Computed values

Q: What does r²SCAN give for an isolated [0001] nanowire with a diameter of 0.58 nm, made of Ti (space group P6_3/mmc) (7 atoms per repeat) (remark: partly reconstructed from the ideal cut; magnetic here, unlike the bulk, perhaps spuriously)?
A: The mean bond-length relaxation (d_relaxed − d_ideal)/d_ideal from the ideal cut is -3.2 % and the maximum transverse internuclear separation d_max in the wire is 4.4 Å.

Task: estimate the r²SCAN result for a free-standing 0.47 nm diameter [100] nanowire of HfSi2 (space group Cmcm) (4 atoms per repeat, as HfSi3) (remark: magnetic here, unlike the bulk, perhaps spuriously).
Answer: mean bond-length relaxation (d_relaxed − d_ideal)/d_ideal from the ideal cut -6.9 % and maximum transverse internuclear separation d_max in the wire 2.8 Å